Simulation summary

Pd2AgGa (No. 139) was studied in PET-OMat-S (machine-learned potential) (remark: without LO-TO splitting), where its highest-frequency Γ mode without LO–TO splitting equals 197 cm^-1.
Within LDA+SOC, C3IN (No. 11) (6 GPa) (remark: without LO-TO splitting) is found to have a highest-frequency Γ mode without LO–TO splitting of 2260 cm^-1.
TaMnIrAl (F-43m) (+0.75% uniaxial strain along [111]) was studied in DFT-LDA (remark: without LO-TO splitting), where its highest-frequency Γ mode without LO–TO splitting equals 320 cm^-1.
tetragonal BiOI (P4/nmm) was studied in rev-vdW-DF2 (remark: without LO-TO splitting), where its highest-frequency Γ mode without LO–TO splitting equals 426 cm^-1.